Simulation summary

- HfO2 (Pca21), C on O's site next to a vacancy of O, charge -1, spin 1/2, on the O site with 3 Hf at a mean 2.10 Å and the O site with 4 Hf at a mean 2.18 Å, about C1 symmetry, nucleus: Hf with 5 O at 2.09 to 2.22 Å and 1 C at 2.10 Å, 3.91 Å from the atom with the most spin: DD-PBE0 on HSE06 geometries (remark: hardly checked against measurements for such a metal; this charge is never the stable one; the electron may be partly the host's own; the orbital term is left out, and may be large; the isotropic part lacks core polarization) A_iso(¹⁷⁷Hf) 23.4 MHz, axial hyperfine constant b of hafnium-177 with A∥ = a + 2b 5.59 MHz